{"compound": "YAlO3", "space_group": "R32", "system": "at 4 GPa", "method": "DFT-HSE06", "calculated E_g [eV]": 5.99}
{"compound": "ordered In0.5Al0.5P", "space_group": "#160", "system": "under uniaxial strain of +2.4% in the [11-20] direction", "method": "DFT-r2SCAN", "electron effective mass [m_0]": 0.38}